Q: What does r2SCAN with HSE06 band edges give for a H_O center in ferroelectric LiTaO3 (R3c, no. 161) (remark: a further charge may be stable; this method missed its lab check)?
A: The max. stable charge state q is 1 e and the lowest stable charge state is 0.00 e.

Q: What does rev-vdW-DF2 give for Cp/NiSi(111) (Ni/Si-terminated) (1.54 nm² cell) (remark: not checked against measurements; the surface itself rearranges)?
A: The average formation energy per adsorbed species at 3.9 per square nanometre, relative to CH4 and H2 in the gas phase is 4.99 eV.

Q: What does r2SCAN-D4/SMD//B3LYP-D4 with no outer waters give for the aqueous conversion of [Ge(C2O4)2(H2O)2] (octahedral, singlet, ligand bound by 4 carboxyl O) to [Ge(C2HO4)(C2O4)(OH)(H2O)2] (octahedral, singlet, ligand bound by 3 carboxyl O, protonated at carboxyl O) (balanced by liquid water; ligand, in any protonation state: oxalate) (remark: not checked against measurements)?
A: The ΔG°(25 °C) is 19.9 kJ/mol.

Task: estimate the rev-vdW-DF2//r2SCAN+rVV10 result for (2,4-dimethylpentadienyl)(ethylcyclopentadienyl)ruthenium adsorbed on a full inhibitor layer of acetic acid (bound by AcOH + OH* → C2H3O2* + H2O; 3.4 per nm²), less one molecule per cell, on amorphous SiO2 with 4.1 OH/nm² (1.45 nm² cell) (remark: not checked against measurements; one patch of a glass that a learned potential made; the slab has a lower form).
Answer: energy of molecular adsorption, with negative values meaning bound -0.71 eV

Task: estimate the r2SCAN-D4/SMD//B3LYP-D4 result for HF2⁻-induced splitting of Ti(OH)3-OTi(OH)3 (TiO2 model cluster) at its Ti–O bond under aqueous conditions (3 further explicit waters, etchant at 1 mol/L, a path on which the metal first binds the new group) (remark: this method missed its lab check; the metal has fewer neighbors than in many solids, so may react far more easily than its film; the metal may hold too few waters; ωB97M-V's barriers on metals are below measured ones; forms with a further bridge, which can be much lower, were left out).
Answer: activation free energy at 25 °C (largest rise from the reactants or any earlier minimum) 40.1 kJ/mol and log10 of the pseudo-first-order Eyring rate constant per bond in s⁻¹ at 25 °C and 1 mol/L etchant 5.8

Q: What does r2SCAN+rVV10 on rescaled rev-vdW-DF2 geometries give for Sb in place of one Ir atom 0.6 Å below the Si-terminated IrSi(011) surface (axes b < a < c, Sb relaxes off the site) (remark: the same calculation in rev-vdW-DF2 missed its lab check on pure metals; metastable, as the impurity lies lower away from the site; reference state: a whole plane shifted sideways, so it may depend on the slab's size; reference state: metastable, as a structure with a displaced host atom lies lower)?
A: The E_seg (vs. equivalent site 3.5 Å deep, negative when this site is preferred) is -2.38 eV.

Q: What does rev-vdW-DF2 give for an ordered monolayer of the carboxylic acid C12H22O2 (R-COOH → RCOO* + H*, R = undec-10-enyl, H* on a surface anion) on clean Cu2O(111) surface (3.23 molecules per nm², 1 per cell) (remark: a non-stoichiometric surface may be more stable; protons moved, so the layer isn't quite the equation's product; includes a rearrangement of the surface)?
A: The no. of gauche bonds in tails is 0 per cell, the ⟨N_bonds⟩ (molecule–surface) is 1 per molecule and the adsorbate–surface O–Cu bond length is 1.87 Å.

Task: estimate the DD-PBE0 result for single hydrogen atom at an oxygen vacancy site in amorphous In-Ga-Zn oxide, cation ratio In:Ga:Zn = 1:1:4 (mean over sites) (remark: a learned potential made the glass; not checked against measurements; some of its traps are shallow in r2SCAN, and may ionise in a larger cell).
Answer: (+/-) defect level below the bottom of the conduction band -0.32 eV and (+1/-1) charge transition level below the conduction band minimum, after any downhill hop in each charge state -0.38 eV